DFT results

compound & symmetry & system & theory & remark & result \\
\hline
CdSiN2 & Pna21 & (210) surface & r2SCAN+rVV10 & - & surface energy γ 2.05 J/m2 \\
pyrochlore-type scandium disilicate & - & C interstitial & the study of a defect (r2SCAN, against HSE06's band edges) & - & ΔE_f of the defect at midgap under optimal growth conditions for its formation 6.53 eV; interstitial formation energy at mid-gap (elemental reference) 6.53 eV \\
monoclinic Ti5TaN6 & C2/m & - & r2SCAN+rVV10 & 100% if the elements aren't told apart & proportion of the equilibrium particle surface occupied by the dominant facet type 67 % \\
orthorhombic Hf2O(PO4)2 (hafnium oxide phosphate) & Cmce & - & r2SCAN meta-GGA & - & mass density 5.50 g/cm3; decomposition energy ΔE_d (compound minus competing phases) 5 meV atom⁻¹; atomisation energy per atom 6.58 eV per atom \\